With HSE06, we obtain for Cs2Tl3I2Br3 (space group C2/m) a ρ of 4.899 g/cm³, an average nearest-neighbor distance of 3.415 Å, a cell length a of 18.08 Å, a lattice constant b of 4.957 Å, a unit-cell parameter c of 12.82 Å and an interaxial angle β in the conventional cell of 125.9 degrees.